Calculated properties

When V2ReMn in Fm-3m (double counting: fixed, kelvin: 600) is calculated with PBEsol+DMFT at 600 K with a fixed double counting, the magnetic-ion character at the poorer band edge in DMFT, set to 0 if gapless or if a wide band determines the gap is 0.0 % and the mean long-time local moment on manganese in dynamical mean-field theory is 0.3 μ_B.